First-principles data

## hydroxylated monoclinic ZrO₂ (1̄11) surface with a bridging OH density of 4.5 nm⁻², reaction [C4H8O]H* + MoCl5 → [C4H8O]MoCl4* + HCl at a full inhibitor layer of butanal (bound by butanal + H* → C4H9O*; 3.0 per nm²), less one molecule per cell,, 1.33 nm² cell
r2SCAN+rVV10 results
remark: other bonds change too
Bader partial charge on the reacting H atom in the transition-state structure: 0.61 e
Bader partial charge on the reacting O atom in the transition-state structure: -1.08 e
Bader partial charge on the reacting Mo atom in the transition-state structure: 2.17 e
Bader partial charge on the reacting Cl atom in the transition-state structure: -0.71 e

## clean (100)-oriented TiN surface, (1,3-cyclohexadiene)(p-cymene)ruthenium adsorbed on a full inhibitor layer of butanethiol (bound by BuSH → C4H9S* + ½ H2; 5.6 per nm²), 1.78 nm² cell
r2SCAN+rVV10 results
remark: its electronic state is in doubt; the reference layer relaxed to a lower form
closest approach of the molecule's H to any inhibitor C atom: 2.68 Å
height of the precursor Ru atom above the topmost heavy atom of the undisturbed layer: 4.1 Å
Bader charge of the adsorbate: 0.00 e